crystal & space group & system & method & result \\
\hline
SnTe2 & - & sheet & GGA-PBE & vacuum work function 5.16 eV \\
RuNiSi$_{4}$ & P4/mmm & - & GGA-PBEsol & atomic volume 13.9 Å³/atom \\